First-principles data

DFT (r2SCAN) predicts that TaCaB₄ (P6/mmm) has a lightness (L*) of 77, a color coordinate a* of -2, a b* of 13 and a C* (CIELAB color) of 13. DFT (r2SCAN) predicts that Sn₄PtNiCa₂ (Amm2) has a lightness (L*) of 77, a color coordinate a* of 1, a b* of 1 and a C* (CIELAB color) of 1. DFT (r2SCAN) predicts that Hf2PdAl2 (P4/mbm) has a lightness (L*) of 77, a color coordinate a* of 0.00, a b* of -1 and a C* (CIELAB color) of 1. DFT (r2SCAN) predicts that GaAu₅Pd₆ (Immm) has a lightness (L*) of 82, a color coordinate a* of 0.00, a b* of 6 and a C* (CIELAB color) of 6. r²SCAN+rVV10 predicts that ordered HgTe₀.₅S₀.₅ (R3m) has a lightness (L*) of 66, a color coordinate a* of -1, a b* of 6 and a C* (CIELAB color) of 7. DFT (r2SCAN) gives InZr₄C₂S (P6̄m2) a lightness (L*) of 74, a color coordinate a* of 0.00, a b* of 5 and a C* (CIELAB color) of 5. DFT (r2SCAN) predicts that In₃Ni₂Zr₃ (P6̄2m) has a lightness (L*) of 79, a color coordinate a* of -3, a b* of 4 and a C* (CIELAB color) of 5. DFT (r2SCAN) predicts that C14 Laves phase Tc₂Zr has a lightness (L*) of 83, a color coordinate a* of 3, a b* of 2 and a C* (CIELAB color) of 3. DFT (r2SCAN) predicts that Ir₂Sc₄Si (R3̄m) has a lightness (L*) of 74, a color coordinate a* of -2, a b* of 6 and a C* (CIELAB color) of 7. DFT (r2SCAN) gives Au₅Ca₂Si (I4mm) a lightness (L*) of 84, a color coordinate a* of 0.00, a b* of 0.00 and a C* (CIELAB color) of 1. DFT (r2SCAN) gives AlGaMo₄C₂ (P6̄m2) a lightness (L*) of 74, a color coordinate a* of 13, a b* of 7 and a C* (CIELAB color) of 15. DFT (r2SCAN) gives GaPdMg₂ (P6₃/mmc) a lightness (L*) of 83, a color coordinate a* of -3, a b* of 12 and a C* (CIELAB color) of 12.